Computed values

ωB97X-D3(BJ) predicts that gaseous Ta(NtBu)H2⁺ (singlet, cation of: (tert-butylimido)dihydridotantalum) has a Ta-N distance of 1.703 Å, a Ta-H distance (center to ligand) of 1.741 Å, a H-Ta-H angle of 102 degrees and a H-Ta-N angle of 96 degrees.
DFT (PBEsol) gives Y2Pd2In (P4/mbm) (r2SCAN structure) a product ρλ of resistivity and mean free path (constant mean free path, along a) of 19.8 ×10⁻¹⁶ Ω m², a product ρλ of resistivity and mean free path (constant mean free path, along c) of 14.6 ×10⁻¹⁶ Ω m² and a product ρλ of resistivity and mean free path (constant mean free path, from the conductivity's mean over directions) of 17.7 ×10⁻¹⁶ Ω m².